* gas-phase dissociative electron attachment e⁻ + GeMeBr2 → GeBr2 + CH3⁻: PBE0-D3(BJ)//ωB97X-D3(BJ) (remark: not checked against measurements) thermodynamic threshold energy at 0 K 1.43 eV